Relaxed structures from a DFT study of these cases:
- (cyclopentadienyl)tris(dimethylamido)hafnium adsorbed on a full inhibitor layer of octylphosphonic acid (bound by OctPO3H2 + OH* → PC8H18O3* + H2O; 4.1 per nm²) on amorphous SiO2 with 4.1 OH per nm²
- the reaction [C8H17O3P]H* + HfCp(NMe2)3 → [C8H17O3P]Hf(C5H5)(NMe2)2* + HNMe2 (HfCp(NMe2)3 = (cyclopentadienyl)tris(dimethylamido)hafnium) at a full inhibitor layer of octylphosphonic acid (bound by OctPO3H2 + OH* → PC8H18O3* + H2O; 4.1 per nm²) on amorphous SiO2 with 4.1 OH per nm²
- (cyclopentadienyl)tris(dimethylamido)hafnium adsorbed on a full inhibitor layer of octylphosphonic acid (bound by OctPO3H2 + OH* → PC8H18O3* + H2O; 4.1 per nm²), less one molecule per cell, on amorphous SiO2 with 4.1 OH per nm²
- the reaction [C8H17O3P]H* + HfCp(NMe2)3 → [C8H17O3P]Hf(C5H5)(NMe2)2* + HNMe2 (HfCp(NMe2)3 = (cyclopentadienyl)tris(dimethylamido)hafnium) at a full inhibitor layer of octylphosphonic acid (bound by OctPO3H2 + OH* → PC8H18O3* + H2O; 4.1 per nm²), less one molecule per cell, on amorphous SiO2 with 4.1 OH per nm²
- the reaction O-H* + HfCp(NMe2)3 → O-Hf(C5H5)(NMe2)2* + HNMe2 (HfCp(NMe2)3 = (cyclopentadienyl)tris(dimethylamido)hafnium) at a full inhibitor layer of octylphosphonic acid (bound by OctPO3H2 + OH* → PC8H18O3* + H2O; 4.1 per nm²), less one molecule per cell, on amorphous SiO2 with 4.1 OH per nm²

They can include metastable forms and reference structures, such as a clean host or a free molecule. Learned potentials proposed many of the starting structures, and made any amorphous part.

A slab (C59H137HfN3O72P6Si29), relaxed in r2SCAN+rVV10 with the first 34 atoms held:
307
Lattice="12.0481 0 0 -0.1842 12.0409 0 0 0 37.5" pbc="T T F"
H 6.495 8.504 6
H 1.397 2.37 6.221
H 5.891 4.253 6.189
H 11.44 11.547 6.236
O 0.269 11.591 6.618
O 0.771 2.226 6.933
O 8.161 3.645 7.092
H 10.633 4.226 7.212
Si 6.606 3.958 7.436
Si 6.571 8.685 7.449
Si 0.771 0.764 7.654
O 7.192 10.182 7.744
H 2.94 4.14 7.884
Si 9.444 3.98 8.027
O 5.941 2.668 8.148
O 7.549 7.546 8.092
O 5.076 8.57 8.086
O 2.237 0.405 8.21
O 6.488 5.182 8.481
O 9.145 0.083 8.704
O 11.695 0.874 8.784
O 9.067 5.368 8.81
O 3.884 10.753 8.875
O 9.703 2.679 8.951
Si 7.654 6.183 8.968
Si 7.948 10.878 9.001
Si 3.326 0.06 9.347
Si 10.2 1.178 9.301
Si 4.285 9.267 9.312
O 8.806 9.659 9.647
O 2.968 8.441 9.835
O 6.863 11.426 10.101
O 5.329 9.28 10.562
O 2.308 11.819 10.685
Si 2.99 4.298 9.328
O 2.934 5.889 9.485
O 4.468 1.173 9.665
Si 5.356 2.531 9.685
O 4.372 3.767 9.974
O 1.787 3.56 10.129
O 7.351 6.429 10.548
Si 2.823 7.03 10.593
O 10.281 1.081 10.906
O 6.458 2.648 10.906
Si 9.224 9.472 11.202
O 1.385 6.856 11.325
O 10.725 9.987 11.42
O 11.695 3.253 11.5
Si 1.265 3.319 11.645
O 4.135 7.014 11.562
O 8.982 3.182 11.729
O 9.001 7.98 11.744
Si 7.117 11.458 11.692
Si 10.398 2.382 11.875
Si 4.95 8.392 11.902
Si 7.666 7.081 12
Si 2.001 0.315 12.124
Si 7.567 2.461 12.091
O 8.269 10.423 12.081
O 7.819 0.864 12.154
O 1.952 1.945 12.215
O 0.303 11.864 12.303
O 6.393 7.993 12.508
O 1.613 4.603 12.59
O 5.848 11.049 12.611
Si 11.447 10.609 12.72
Si 1.099 6.141 12.764
O 3.891 9.208 12.827
O 7.948 6.069 13.214
O 11.609 6.171 13.318
O 0.298 9.385 13.252
O 2.717 11.614 13.262
O 10.619 1.879 13.379
O 7.322 2.813 13.691
O 1.857 7.169 13.787
O 10.383 11.238 13.791
Si 3.296 10.244 13.922
Si 5.906 11.141 14.234
Si 10.372 0.687 14.416
O 4.056 4.819 14.402
Si 1.083 8.501 14.358
O 6.283 0.64 14.53
H 3.14 4.607 14.72
Si 11.063 6.646 14.796
O 9.528 7.022 14.81
O 7.167 10.222 14.75
Si 7.447 1.685 14.872
O 6.288 5.735 14.907
Si 7.938 6.353 14.857
O 2.238 9.493 14.897
O 4.542 10.619 14.879
O 8.874 0.915 15
O -0.065 7.902 15.331
H 4.346 7.704 15.397
O 1.622 4.434 15.516
P 4.941 5.416 15.547
O 7.327 7.824 15.515
H 9.852 9.519 15.505
O 11.52 0.918 15.551
O 11.337 5.454 15.89
P 7.559 9.28 15.931
O 8.421 5.228 16.011
H 3.071 6.72 16.082
C 4.147 6.917 16.131
O 7.034 2.145 16.394
C 9.219 9.656 16.38
P 0.541 4.694 16.492
H 9.215 10.727 16.611
O 5.061 4.433 16.7
O 11.82 10.743 16.754
P 11.928 0.162 16.888
H 4.673 2.916 16.867
H 2.213 0.244 17.009
O 4.638 1.933 17.093
H 10.893 3.441 17.116
O 11.918 3.418 17.085
O 6.61 9.555 17.11
H 1.563 1.873 17.229
H 3.726 9.303 17.204
H 6.322 10.549 17.21
O 5.904 11.912 17.156
O 9.414 3.304 17.277
P 6.054 1.343 17.375
H 6.332 4.411 17.41
P 8.588 4.554 17.403
C 1.426 0.828 17.496
C 4.571 7.346 17.533
H 5.641 7.551 17.532
H 9.408 7.82 17.484
H 10.828 8.847 17.482
H 1.542 6.582 17.558
C 9.743 8.852 17.577
H 10.347 1.463 17.679
O 10.759 0.606 17.886
C 1.137 5.628 17.906
O 7.169 4.39 18.013
H 3.063 4.665 17.993
C 3.799 8.578 18.019
H 4.421 6.513 18.222
H 2.767 8.275 18.235
H 10.27 6.006 18.332
C 2.2 4.809 18.649
C 9.299 5.626 18.647
H 0.295 5.86 18.563
H 8.623 6.478 18.737
H 1.804 3.807 18.857
C 9.345 9.435 18.931
H 5.069 10.079 18.92
H 9.612 10.498 18.935
C 1.456 0.604 19.014
H 8.644 1.636 18.996
H 7.907 0.047 19.102
H 3.532 0.069 19.129
C 6.496 1.673 19.073
H 8.256 9.387 19.051
H 0.894 11.64 19.237
H 6.435 2.739 19.291
C 4.399 9.281 19.25
H 0.015 8.897 19.431
C 7.841 1.074 19.478
H 0.76 1.302 19.493
H 3.218 1.756 19.483
H 11.274 3.914 19.519
C 2.834 0.742 19.641
H 5.685 1.177 19.62
H 5.959 7.853 19.65
H 2.858 6.498 19.827
H 3.596 9.785 19.802
H 4.772 5.007 19.907
H 8.749 3.995 19.998
C 9.399 4.876 19.999
C 2.656 5.43 19.965
H 9.896 7.666 20.052
C 10.009 8.753 20.129
C 5.18 8.388 20.205
C 11.482 9.08 20.344
H 3.783 3.647 20.395
C 10.822 4.464 20.353
C 3.899 4.733 20.515
H 11.42 5.373 20.486
H 4.53 7.615 20.632
H 11.579 10.153 20.556
H 1.843 5.37 20.697
H 10.148 0.539 20.781
H 9.015 5.527 20.791
H 6.399 10.014 20.901
C 8.061 1.057 20.987
H 9.471 9.035 21.04
C 2.793 0.405 21.126
H 2.085 8.672 21.06
H 8.907 11.224 21.071
H 0.042 7.212 21.225
H 2.203 11.434 21.242
C 5.849 9.163 21.329
H 4.682 11.91 21.253
C 9.277 0.221 21.37
H 8.172 2.083 21.364
H 10.596 2.598 21.398
H 7.555 7.876 21.45
H 7.175 0.647 21.485
H 0.992 3.315 21.477
C 0.018 8.274 21.501
H 2.086 1.074 21.636
C 10.909 3.623 21.621
C 4.146 0.478 21.815
H 4.522 1.509 21.78
C 1.413 8.707 21.926
C 4.172 5.026 21.984
H 5.089 9.595 21.994
H 5.625 3.436 22.055
H 6.322 5.042 22.124
C 6.817 8.309 22.136
C 0.256 3.614 22.236
H 4.17 6.108 22.153
H 1.377 9.753 22.247
H 10.193 4.004 22.362
H 11.393 8.338 22.367
C 5.484 4.433 22.491
H 0.52 4.641 22.519
H 3.341 4.63 22.58
H 6.276 7.461 22.569
H 2.025 6.801 22.748
H 11.469 11.65 22.65
H 7.966 10.006 22.809
C 9.612 0.267 22.853
H 10.329 10.357 22.95
H 9.859 1.295 23.137
H 0.275 1.652 23.095
C 1.976 7.85 23.05
C 7.527 9.096 23.225
C 10.577 11.386 23.236
C 4.126 0 23.261
H 2.985 8.16 23.334
H 3.625 10.989 23.289
H 8.722 0.002 23.439
C 0.38 2.686 23.44
H 6.043 11.624 23.368
H 2.532 2.754 23.542
H 8.328 8.521 23.692
H 3.37 0.558 23.825
C 5.48 0.14 23.944
H 5.792 1.192 23.907
H 1.343 7.908 23.94
C 5.549 4.315 24.013
H 6.831 9.402 24.012
H 11.589 2.859 24.126
H 8.321 5.465 24.085
C 1.679 2.838 24.227
H 10.988 5.102 24.176
H 4.799 3.583 24.339
H 6.519 3.904 24.305
H 1.748 5.017 24.355
H 6.038 6.388 24.436
H 0.933 10.782 24.532
H 7.927 2.367 24.601
H 4.32 6.021 24.586
C 9.013 5.974 24.74
C 10.916 11.421 24.721
C 5.324 5.626 24.758
C 10.413 5.778 24.79
H 11.838 9.466 24.822
H 1.768 1.999 24.926
H 9.607 2.854 24.859
H 11.336 0.41 25.015
C 1.758 4.143 25.011
C 0.027 10.502 25.079
H 10.026 11.135 25.295
C 8.72 2.453 25.36
H 4.995 10.645 25.443
C 5.296 11.695 25.385
H 2.673 4.195 25.605
H 8.968 1.427 25.676
H 0.906 4.229 25.692
C 8.677 6.936 25.722
H 5.45 5.488 25.835
C 10.945 6.636 25.786
H 6.285 11.785 25.84
H 7.682 7.292 25.94
H 4.78 0.23 25.995
H -0.062 6.705 26.065
H 0.259 10.537 26.146
H 6.298 2.721 26.403
C 9.874 7.351 26.359
N 8.336 3.285 26.477
Hf 9.499 4.881 26.968
H 10.788 1.982 27.116
C 7.135 2.79 27.115
H 0.464 2.391 27.188
H 9.949 8.072 27.159
H 7.287 1.78 27.527
C 11.533 2.559 27.667
N 11.18 3.959 27.7
H 6.835 3.45 27.929
H 1.111 4.692 27.982
H 7.852 7.501 28.23
C 0.11 4.728 28.442
H 11.861 5.779 28.509
H 11.602 2.135 28.682
N 8.586 5.577 28.651
C 7.91 6.789 29.051
H 6.883 6.58 29.387
H 9.149 3.722 29.495
H 0.214 4.354 29.472
C 8.652 4.654 29.777
H 8.425 7.278 29.891
H 7.646 4.399 30.141
H 9.206 5.087 30.622

A slab (C59H137HfN3O72P6Si29), relaxed in r2SCAN+rVV10 with the first 34 atoms held:
307
Lattice="12.0481 0 0 -0.1842 12.0409 0 0 0 37.5" pbc="T T F"
H 6.495 8.504 6
H 1.397 2.37 6.221
H 5.891 4.253 6.189
H 11.44 11.547 6.236
O 0.269 11.591 6.618
O 0.771 2.226 6.933
O 8.161 3.645 7.092
H 10.633 4.226 7.212
Si 6.606 3.958 7.436
Si 6.571 8.685 7.449
Si 0.771 0.764 7.654
O 7.192 10.182 7.744
H 2.94 4.14 7.884
Si 9.444 3.98 8.027
O 5.941 2.668 8.148
O 7.549 7.546 8.092
O 5.076 8.57 8.086
O 2.237 0.405 8.21
O 6.488 5.182 8.481
O 9.145 0.083 8.704
O 11.695 0.874 8.784
O 9.067 5.368 8.81
O 3.884 10.753 8.875
O 9.703 2.679 8.951
Si 7.654 6.183 8.968
Si 7.948 10.878 9.001
Si 3.326 0.06 9.347
Si 10.2 1.178 9.301
Si 4.285 9.267 9.312
O 8.806 9.659 9.647
O 2.968 8.441 9.835
O 6.863 11.426 10.101
O 5.329 9.28 10.562
O 2.308 11.819 10.685
Si 2.987 4.295 9.33
O 2.929 5.886 9.489
O 4.469 1.172 9.666
Si 5.358 2.531 9.685
O 4.371 3.765 9.975
O 1.785 3.556 10.132
O 7.349 6.427 10.547
Si 2.824 7.031 10.594
O 10.283 1.07 10.906
O 6.47 2.654 10.9
Si 9.221 9.474 11.203
O 1.391 6.86 11.335
O 10.724 9.982 11.425
O 11.702 3.233 11.524
O 4.139 7.014 11.559
O 9.001 3.17 11.742
Si 1.271 3.313 11.652
O 9 7.98 11.739
Si 7.114 11.46 11.69
Si 10.409 2.354 11.895
Si 4.95 8.392 11.903
Si 7.666 7.082 11.996
Si 1.997 0.311 12.124
Si 7.576 2.463 12.087
O 8.264 10.424 12.081
O 7.819 0.865 12.153
O 1.961 1.94 12.219
O 0.297 11.862 12.302
O 6.395 7.996 12.505
O 1.616 4.602 12.591
O 5.832 11.063 12.595
Si 11.454 10.598 12.721
Si 1.106 6.14 12.772
O 3.89 9.204 12.832
O 7.951 6.07 13.21
O 0.328 9.381 13.235
O 11.614 6.183 13.318
O 2.708 11.605 13.262
O 10.632 1.833 13.397
O 7.331 2.823 13.685
O 1.867 7.161 13.801
O 10.394 11.201 13.812
Si 3.292 10.241 13.925
Si 5.887 11.167 14.216
Si 10.36 0.648 14.441
Si 1.093 8.497 14.355
O 6.255 0.668 14.505
O 4.064 4.835 14.493
O 7.154 10.255 14.725
H 3.137 4.654 14.812
Si 7.937 6.373 14.847
Si 11.062 6.668 14.791
O 9.528 7.049 14.803
Si 7.439 1.688 14.859
O 6.301 5.73 14.917
O 2.238 9.493 14.911
O 4.535 10.633 14.875
O 8.849 0.887 14.986
O -0.07 7.926 15.327
O 1.644 4.501 15.489
O 7.3 7.846 15.452
O 11.471 0.851 15.615
P 4.983 5.413 15.616
H 4.415 7.723 15.569
H 9.814 9.469 15.653
O 11.349 5.476 15.885
P 7.486 9.293 15.906
O 8.425 5.294 16.033
H 3.132 6.722 16.215
C 4.211 6.903 16.265
O 7.02 2.148 16.38
P 0.553 4.701 16.467
C 9.109 9.663 16.46
H 9.118 10.741 16.644
H 4.657 2.914 16.827
O 5.144 4.418 16.755
P 11.817 0.193 17.024
O 4.598 1.919 16.991
H 10.919 3.401 16.979
O 11.945 3.391 16.989
O 6.466 9.528 17.032
O 11.63 10.765 17.028
O 9.443 3.285 17.1
O 5.891 11.914 17.126
H 2.096 0.125 17.16
H 1.57 1.81 17.188
H 6.207 10.524 17.16
P 6.009 1.345 17.326
P 8.667 4.547 17.367
H 3.76 9.224 17.427
H 6.435 4.389 17.479
C 1.357 0.817 17.575
H 10.243 1.605 17.668
H 1.477 6.556 17.663
C 4.639 7.269 17.686
H 5.711 7.473 17.699
H 10.552 8.718 17.694
C 9.479 8.901 17.743
H 8.979 7.928 17.756
C 1.113 5.562 17.936
O 10.674 0.782 17.967
O 7.286 4.375 18.059
H 3.101 4.715 18.052
H 10.353 6.078 18.16
C 3.869 8.481 18.223
H 4.486 6.409 18.342
H 2.849 8.162 18.473
C 9.529 5.522 18.608
H 0.254 5.706 18.597
C 2.192 4.744 18.658
H 1.855 3.706 18.757
H 8.091 0.352 18.947
H 9.536 10.698 18.885
C 6.409 1.699 19.025
H 8.521 2.047 18.955
H 8.816 6.249 19.005
C 9.137 9.687 19.007
C 1.398 0.776 19.111
H 8.048 9.78 19.097
H 5.268 9.869 19.107
H 3.32 1.723 19.328
H 6.183 2.735 19.279
H 10.763 3.903 19.327
H 3.197 12.018 19.265
C 7.839 1.318 19.394
C 4.505 9.161 19.444
H 0.802 1.605 19.509
H 0.729 11.9 19.468
H 5.697 1.062 19.56
H 11.639 8.379 19.637
C 2.81 0.819 19.677
C 10.015 4.595 19.73
C 2.495 5.295 20.045
H 2.68 6.373 19.98
H 5.905 7.603 19.957
H 3.741 9.762 19.951
H 11.592 10.082 20.008
H 9.181 3.974 20.076
H 4.615 4.943 20.244
C 9.706 9.101 20.299
C 11.232 9.105 20.353
H 9.33 8.082 20.457
C 5.154 8.226 20.457
H 3.622 3.535 20.57
H 11.385 6.029 20.585
H 9.838 0.035 20.709
C 3.682 4.62 20.724
H 1.604 5.179 20.675
C 8.065 1.238 20.896
H 10.155 1.743 20.852
C 10.606 5.333 20.923
H 4.41 7.533 20.87
H 1.637 8.048 21.034
H 9.324 9.692 21.142
C 2.835 0.751 21.201
C 9.518 0.939 21.239
H 6.518 9.726 21.182
H 7.418 0.46 21.322
H 4.555 11.8 21.29
H 7.758 2.18 21.373
H 9.835 5.953 21.397
H 1.644 9.767 21.354
H 4.832 1.496 21.5
H 11.914 3.709 21.454
H 2.041 11.943 21.535
H 2.353 1.645 21.621
C 5.832 8.973 21.597
C 1.282 8.807 21.743
C 11.805 8.816 21.736
C 4.242 0.613 21.77
C 11.19 4.372 21.949
H 7.367 7.515 21.951
H 11.432 7.853 22.103
C 3.736 4.9 22.22
H 5.082 9.532 22.172
H 10.393 3.716 22.324
H 3.675 5.982 22.393
H 11.441 9.569 22.447
H 11.468 11.81 22.436
C 6.601 8.047 22.529
H 5.108 3.291 22.557
H 5.863 4.873 22.578
C 9.766 0.764 22.729
H 2.839 4.471 22.687
H 0.643 5.688 22.749
H 11.791 1.478 22.78
C 4.971 4.322 22.903
H 5.918 7.279 22.905
C 11.239 0.572 23.06
C 11.864 5.069 23.121
C 1.89 8.548 23.115
H 2.982 8.565 23.081
H 9.005 11.944 23.097
C 4.287 0.424 23.279
H 9.381 1.636 23.275
H 7.957 9.53 23.348
H 6.064 11.587 23.295
H 1.585 7.574 23.506
H 3.551 11.554 23.545
H 6.237 1.266 23.621
H 11.151 5.762 23.581
H 1.045 3.401 23.675
C 7.249 8.772 23.697
C 5.704 0.331 23.832
H 3.758 1.252 23.771
H 1.568 9.303 23.838
H 7.802 4.445 24.137
C 0.349 4.094 24.163
H 1.257 11.51 24.232
H 7.792 8.082 24.346
H 6.498 9.281 24.308
C 4.885 4.319 24.428
C 11.494 0.254 24.526
H 11.569 3.474 24.534
H 9.497 4.579 24.623
H 1.404 1.165 24.69
H 3.977 3.776 24.724
H 4.088 6.338 24.657
H 5.725 3.749 24.838
H 10.831 11.34 24.774
C 0.928 0.197 24.864
C 8.466 4.796 24.943
H 5.835 6.212 24.889
H 1.914 5.326 24.983
H 8.353 5.878 25.028
C 4.883 5.705 25.061
H 11.002 1.01 25.15
C 5.733 0.042 25.326
H 7.714 2.285 25.312
C 1.046 4.763 25.345
H 11.887 6.565 25.56
H 5.034 11.144 25.551
H 6.57 12 25.704
H 9.396 2.467 25.83
H 5.23 0.834 25.889
H 0.918 11.961 25.906
H 1.443 3.986 26.007
C 8.356 2.72 26.094
H 4.747 5.641 26.142
C 0.132 5.688 26.141
N 8.159 4.149 26.202
H 11.264 5.169 26.44
H 8.717 8.5 26.4
H 6.337 8.441 26.687
H 8.115 2.21 27.03
H 5.613 3.019 26.968
H 0.627 6.047 27.046
H 9.732 7.223 27.072
C 8.857 7.846 27.273
H 4.095 3.765 27.481
N 7.68 7.034 27.509
C 6.497 7.868 27.612
C 5.09 3.442 27.826
H 5.609 7.259 27.783
Hf 7.777 5.054 27.992
H 10.549 3.43 28.13
H 9.094 8.497 28.13
N 5.842 4.542 28.386
H 6.582 8.597 28.434
H 4.929 2.64 28.563
C 9.93 3.952 28.845
H 10.747 6.021 28.795
C 10.028 5.32 29.187
H 4.185 5.523 29.252
H 8.531 2.366 29.549
C 5.165 5.108 29.533
C 8.868 3.391 29.589
H 5.744 5.927 29.973
C 9.028 5.604 30.15
H 4.987 4.362 30.324
C 8.313 4.413 30.399
H 8.842 6.566 30.604
H 7.482 4.297 31.078

A slab (C59H137HfN3O72P6Si29), relaxed in r2SCAN+rVV10 with the first 34 atoms held:
307
Lattice="12.0481 0 0 -0.1842 12.0409 0 0 0 37.5" pbc="T T F"
H 6.495 8.504 6
H 1.397 2.37 6.221
H 5.891 4.253 6.189
H 11.44 11.547 6.236
O 0.269 11.591 6.618
O 0.771 2.226 6.933
O 8.161 3.645 7.092
H 10.633 4.226 7.212
Si 6.606 3.958 7.436
Si 6.571 8.685 7.449
Si 0.771 0.764 7.654
O 7.192 10.182 7.744
H 2.94 4.14 7.884
Si 9.444 3.98 8.027
O 5.941 2.668 8.148
O 7.549 7.546 8.092
O 5.076 8.57 8.086
O 2.237 0.405 8.21
O 6.488 5.182 8.481
O 9.145 0.083 8.704
O 11.695 0.874 8.784
O 9.067 5.368 8.81
O 3.884 10.753 8.875
O 9.703 2.679 8.951
Si 7.654 6.183 8.968
Si 7.948 10.878 9.001
Si 3.326 0.06 9.347
Si 10.2 1.178 9.301
Si 4.285 9.267 9.312
O 8.806 9.659 9.647
O 2.968 8.441 9.835
O 6.863 11.426 10.101
O 5.329 9.28 10.562
O 2.308 11.819 10.685
Si 2.991 4.293 9.329
O 2.941 5.885 9.487
O 4.472 1.17 9.667
Si 5.362 2.528 9.688
O 4.372 3.76 9.978
O 1.783 3.556 10.124
O 7.35 6.428 10.547
Si 2.823 7.029 10.59
O 10.283 1.069 10.906
O 6.472 2.648 10.907
Si 9.22 9.474 11.201
O 1.381 6.857 11.314
O 10.72 9.994 11.408
O 11.7 3.232 11.523
Si 1.269 3.315 11.644
O 4.131 7.016 11.565
O 9.005 7.979 11.737
Si 7.113 11.458 11.692
O 9.003 3.164 11.754
Si 10.412 2.349 11.901
Si 4.951 8.391 11.903
Si 7.671 7.081 11.996
Si 1.996 0.316 12.121
Si 7.577 2.457 12.098
O 8.256 10.415 12.083
O 7.824 0.859 12.158
O 1.961 1.945 12.214
O 0.297 11.867 12.302
O 6.395 7.989 12.505
O 1.616 4.607 12.576
O 5.834 11.071 12.605
Si 11.45 10.601 12.708
Si 1.097 6.142 12.753
O 3.9 9.211 12.834
O 7.964 6.07 13.208
O 0.319 9.377 13.21
O 11.606 6.187 13.302
O 2.713 11.617 13.256
O 10.645 1.825 13.402
O 7.336 2.81 13.698
O 1.861 7.171 13.771
O 10.388 11.192 13.802
Si 3.291 10.251 13.919
Si 5.888 11.162 14.228
Si 1.087 8.503 14.333
Si 10.375 0.635 14.443
O 6.278 0.654 14.544
O 4.136 4.683 14.466
O 7.134 10.22 14.738
H 3.194 4.545 14.751
Si 7.948 6.361 14.849
Si 11.061 6.672 14.778
O 9.528 7.061 14.8
Si 7.457 1.684 14.88
O 6.332 5.678 14.906
O 2.226 9.503 14.887
O 4.525 10.647 14.88
O 8.87 0.886 15.002
H 4.475 7.674 15.342
O -0.067 7.928 15.312
O 1.647 4.523 15.429
O 7.289 7.817 15.478
O 11.497 0.806 15.612
P 4.996 5.376 15.577
H 9.796 9.45 15.703
H 3.095 6.714 15.824
O 11.347 5.475 15.865
P 7.463 9.268 15.927
O 8.456 5.294 16.04
C 4.152 6.895 16.04
O 7.056 2.158 16.402
P 0.552 4.676 16.411
C 9.077 9.664 16.493
H 9.077 10.748 16.645
O 5.143 4.471 16.791
H 4.703 2.924 16.884
O 11.949 3.341 16.871
H 10.925 3.379 16.933
P 11.847 0.148 17.02
O 6.432 9.492 17.049
O 11.651 10.721 17.029
O 4.652 1.933 17.055
O 9.462 3.301 17.147
H 2.135 0.085 17.152
H 1.595 1.767 17.177
H 3.939 9.442 17.168
H 6.207 10.484 17.207
O 5.952 11.925 17.194
P 6.068 1.357 17.378
P 8.691 4.57 17.388
H 2.503 8.492 17.428
H 6.454 4.435 17.495
C 4.32 7.342 17.489
C 1.391 0.773 17.568
H 10.299 1.581 17.683
H 1.543 6.452 17.66
H 5.378 7.483 17.72
H 8.93 7.967 17.833
C 3.537 8.624 17.77
H 10.499 8.767 17.789
C 9.424 8.942 17.805
H 2.989 4.437 17.932
C 1.111 5.478 17.912
O 10.713 0.747 17.969
O 7.304 4.415 18.073
H 10.361 6.131 18.148
H 3.967 6.543 18.145
C 2.143 4.587 18.609
C 9.554 5.565 18.616
H 0.255 5.66 18.564
H 1.709 3.598 18.786
H 8.597 2.045 18.947
H 9.447 10.766 18.904
H 8.836 6.286 19.015
C 9.04 9.759 19.036
H 8.131 0.364 19.102
C 1.436 0.746 19.103
C 6.478 1.746 19.07
H 7.95 9.857 19.086
C 3.505 9.015 19.242
H 3.283 1.842 19.278
H 6.258 2.79 19.293
H 10.808 3.962 19.335
H 3.474 0.106 19.369
H 4.697 4.847 19.374
H 2.817 9.859 19.374
H 5.233 10.298 19.441
C 7.906 1.373 19.458
H 0.764 1.521 19.492
H 0.847 11.833 19.465
H 5.76 1.132 19.626
H 5.592 8.593 19.632
C 2.829 0.935 19.69
C 10.082 4.672 19.747
H 3.066 8.191 19.817
H 11.546 8.533 19.794
C 2.655 5.172 19.924
H 2.663 6.265 19.855
C 4.849 9.364 19.871
H 9.261 4.066 20.15
H 11.428 10.238 20.147
C 4.061 4.692 20.253
H 4.046 3.61 20.428
C 9.562 9.206 20.36
H 11.46 6.168 20.466
H 9.201 8.181 20.521
C 11.082 9.251 20.482
H 1.968 4.93 20.742
H 6.668 5.074 20.697
H 9.862 0.133 20.871
H 10.263 1.832 20.919
C 10.733 5.457 20.88
C 8.147 1.435 20.96
C 2.795 1.007 21.213
H 9.132 9.802 21.175
C 9.58 1.083 21.34
H 7.905 2.439 21.335
H 0.051 3.863 21.329
H 4.632 6.487 21.268
C 4.685 5.403 21.442
H 9.98 6.066 21.393
H 1.484 8.254 21.374
C 4.746 9.491 21.384
H 4.808 0.3 21.504
H 7.455 0.754 21.47
H 2.18 1.864 21.52
H 1.404 9.99 21.531
H 2.28 0.12 21.606
H 4.659 2.043 21.561
H 3.985 10.24 21.641
C 6.142 5.012 21.658
H 6.838 9.149 21.741
H 6.386 10.837 21.733
H 4.374 8.545 21.797
C 4.167 1.113 21.868
C 11.445 4.552 21.881
C 11.587 8.998 21.896
H 6.193 3.958 21.967
C 1.059 9.056 21.99
C 6.057 9.845 22.068
H 4.095 5.207 22.346
H 11.23 8.024 22.251
H 10.713 3.918 22.398
H 0.855 6.052 22.372
H 6.861 6.916 22.352
H 11.149 9.743 22.575
H 7.917 5.57 22.735
C 6.865 5.872 22.69
H 11.486 11.988 22.741
C 9.783 0.988 22.846
H 11.818 1.682 22.923
C 0.231 5.319 22.9
H 1.793 3.852 23.087
H 9.188 0.15 23.237
C 11.238 0.813 23.259
H 9.38 1.889 23.327
C 4.112 1.056 23.388
C 1.599 8.953 23.409
H 2.685 9.068 23.434
H 6.198 0.586 23.607
H 11.62 5.902 23.555
C 5.94 9.815 23.586
H 3.702 0.085 23.697
C 1.129 4.428 23.748
H 3.403 1.807 23.757
H 5.827 2.281 23.823
H 1.357 7.987 23.856
H 5.761 8.795 23.94
H 5.103 10.431 23.923
H 1.165 9.725 24.048
C 5.467 1.27 24.051
C 6.256 5.785 24.083
H 5.244 6.196 24.107
H 8.965 8.254 24.073
H 6.842 10.186 24.074
H 2.545 5.974 24.214
H 0.518 3.688 24.282
H 6.193 4.744 24.418
H 8.535 3.994 24.492
H 9.582 5.427 24.565
C 1.972 5.208 24.75
H 11.329 7.986 24.655
H 1.15 11.792 24.695
C 11.406 0.642 24.764
H 6.853 6.325 24.82
H 1.344 1.49 24.938
H 3.647 3.84 24.881
H 10.203 3.839 25.065
C 9.32 4.5 25.078
C 8.819 8.545 25.127
H 10.692 11.776 25.081
C 0.815 0.57 25.197
H 8.981 9.634 25.181
H 10.909 1.475 25.275
H 1.306 5.75 25.431
H 7.782 8.342 25.391
C 2.925 4.325 25.544
C 5.422 1.061 25.558
C 11.09 8.217 25.701
H 5.058 0.058 25.799
H 11.249 9.301 25.826
H 6.408 1.172 26.011
H 4.749 1.778 26.036
N 9.73 7.837 26.011
H 2.383 3.538 26.076
H 0.914 0.419 26.274
H 3.49 4.901 26.279
H 11.811 7.693 26.328
N 8.872 4.776 26.424
H 7.564 3.127 26.536
H 5.159 6.776 26.784
H 9.204 2.797 27.12
C 8.417 3.567 27.074
H 6.1 5.314 27.107
Hf 9.028 6.545 27.427
H 6.101 8.957 27.361
C 5.87 6.311 27.486
N 7.073 7.1 27.61
H 0.128 6.148 28.026
H 8.086 3.766 28.098
C 6.778 8.444 28.062
H 7.69 9.048 28.123
H 5.346 6.202 28.449
C 11.286 6.305 28.618
H 11.163 8.526 28.776
H 10.583 4.228 28.99
C 10.756 7.555 29.02
C 10.449 5.289 29.132
H 6.297 8.459 29.053
C 9.398 5.908 29.845
C 9.589 7.311 29.777
H 8.95 8.058 30.224
H 8.585 5.406 30.348
